DFT results

When Al2Nb2Ti [P4/mbm] is calculated with WC, the electronic density of states near the Fermi level (within about 0.2 eV) is 0.789 states/eV per atom.
We ran PET-OMAD-S (machine-learned potential) on Al2GaP3 [Immm] and found that its volume is 16.1 Å^3/atom.
We ran HISS+SOC on TaHf3O [Pm-3m] (+1.5% strain applied along the [110] axis) and found that its electronic density of states near the Fermi level (within about 0.2 eV) is 0.332 states/eV per atom, its energy relative to the unstrained structure is 3.525 meV atom⁻¹ and its uniaxial normal stress (compression negative) is 4.104 GPa.
When magnesium fluoride (MgF2) [Fd-3m] is calculated with hybrid DFT (HSE06), the theoretical VBM–CBM gap is 8.54 eV. Measurements on MgF2 (P42/mnm) find an optical gap of 11.8 eV (single crystal, approximate one-photon absorption edge).
When AlIn5As6 [P3m1] is calculated with DFT (PBEsol), the lowest Γ-point phonon frequency excluding acoustic modes (imaginary reported as negative) is 27.93 1/cm.
When AgHg2InSe4 [I-42m] (-3% biaxial strain in the (001) plane, other dimensions held) is calculated with DFT (PBEsol), the energy relative to the unstrained structure is 18.94 meV atom⁻¹ and the mean in-plane stress σ∥ (positive = tensile) is -3.857 GPa.
When NiBa [P6_3/mmc] is calculated with r2SCAN+rVV10, the electronic density of states near the Fermi level (within about 0.2 eV) is 0.736 states/eV per atom.
We ran DFT (r2SCAN) on Ir2NbAlCa [I-4m2] and found that its ρ0λ along c is 12.98 10⁻¹⁶ Ω m².
When In2S3 [C2/m] is calculated with DFT (PBEsol) (remark: doubtful), the direction-averaged optical dielectric constant is 8.458 and the zero-frequency electronic refractive index (directional average) is 2.908. In the lab, In2S3 (β, I41/amd) shows an electronic permittivity of 6.5 (300 K, n-type). In the lab, In2S3 (γ, P-3m1) shows a refractive index of 2.84 (300 K, Sb-doped).
We ran MACE-MPA-0 (machine-learned potential) on SnMnTl2Te4 [I-42m] and found that its formation energy per atom is -0.27 eV per atom.
When ZrTi2AgN [P4/mmm] is calculated with DFT (r2SCAN), the volume is 15.4 Å^3/atom.
We ran DFT (r2SCAN) on GaZn2Sc3 [P-3m1] and found that its electronic density of states near the Fermi level (within about 0.2 eV) is 0.678 states/eV per atom, its orientationally averaged unscreened plasma frequency is 3.586 eV, its ħω_p,ab is 3.622 eV, its c-axis Drude plasma frequency is 3.515 eV, its ρ0λ averaged over transport directions is 15.41 10⁻¹⁶ Ω m² and its ρλ perpendicular to the c-axis is 15.11 10⁻¹⁶ Ω m².